WNb4Si (P4/mcc)
functional: MACE-MPA-0 (machine-learned potential)
second-order elastic constant C44: 66.96 GPa
νH: 0.359
aggregate compressional wave velocity VP: 5.139 km s⁻¹
transverse wave speed cT in a polycrystalline solid: 2.408 km s⁻¹
elastic Debye temperature θD: 311.2 K